Calculated properties

PBEsol on HSE06 geometries run on Si, Ni_Si, charge +1, spin 1/2, about C3v symmetry, nucleus: Si with 4 Si at 2.36 Å, 7.64 Å from the atom with the most spin, mean of 3 alike (remark: sensitive to the k-mesh; the isotropic part lacks core polarization) finished: isotropic ²⁹Si hyperfine coupling a = -3.83 MHz, axial ²⁹Si hyperfine coupling b (A∥ = a + 2b) = -1.35 MHz
PBEsol on HSE06 geometries run on beta-Si3N4, Ti_i, charge +1, spin 3/2, about S6 symmetry, nucleus: Si with 4 N at 1.73 to 1.74 Å, 4.53 Å from the atom with the most spin, mean of 6 alike (remark: the isotropic part lacks core polarization) finished: isotropic ²⁹Si hyperfine coupling a = -1.00 MHz, axial ²⁹Si hyperfine coupling b (A∥ = a + 2b) = 0.15 MHz
DD-PBE0 on HSE06 geometries run on 4H-SiC, Cu_Si, 4H polytype, charge -2, spin 1/2, on the hexagonal site of Si, about Cs symmetry, nucleus: Si with 4 C at 1.82 to 1.90 Å, 3.08 Å from the atom with the most spin, mean of 4 alike (remark: the isotropic part lacks core polarization) finished: isotropic ²⁹Si hyperfine coupling a = 10.7 MHz, axial ²⁹Si hyperfine coupling b (A∥ = a + 2b) = -0.32 MHz
HSE06 run on α-quartz SiO2 (P3221), F_i-F_i pair, charge -1, spin 1/2, about C1 symmetry, nucleus: Si with 4 O at 1.60 to 1.66 Å, 1.66 Å from the atom with the most spin (remark: this charge is never the stable one; HSE06, which gave the structure, may spread the hole too far; the isotropic part lacks core polarization) finished: isotropic ²⁹Si hyperfine coupling a = 20.2 MHz, axial ²⁹Si hyperfine coupling b (A∥ = a + 2b) = -1.24 MHz